Calculations on a recoiling P atom in GaP (F-43m) (bonded to 4 Ga, 144-atom cell at 0 K, kicked about 3° off [-1-1-1], 3° from pointing at a bonded neighbour, on a line that passes 0.1 Å from the Ga atom 2.4 Å ahead, one trajectory after a recoil of 14.3 eV) with r2SCAN molecular dynamics (remark: the pseudopotentials are a few % off in the closest collision) yield a distance between the recoiling atom and its original site 3.6 fs into the recoil of 0.34 Å, a distance between the recoiling atom and its original site 6.12 fs into the recoil of 0.56 Å, a distance between the recoiling atom and its original site 9.06 fs into the recoil of 0.77 Å, a distance between the recoiling atom and its original site 12.87 fs into the recoil of 0.90 Å, a distance between the recoiling atom and its original site 16.93 fs into the recoil of 0.84 Å and a distance between the recoiling atom and its original site 26.25 fs into the recoil of 0.44 Å.
Calculations on a recoiling As atom in AlAs (F-43m) (bonded to 4 Al, 144-atom cell at 0 K, kicked about 3° off [111], 68° from pointing at a bonded neighbour, on a line that passes 2.1 Å from the Al atom 4.2 Å ahead, one trajectory after a recoil of 14.3 eV) with r2SCAN molecular dynamics yield a distance between the recoiling atom and its original site 675.8 fs into the recoil of 3.87 Å and a distance between the recoiling atom and its original site 1011.81 fs into the recoil of 4.07 Å.